Computed values

According to DFT (PBEsol), RuZr3N4 (space group #139) has a lowest optical phonon at the zone centre (negative if imaginary) of -120.8 cm⁻¹.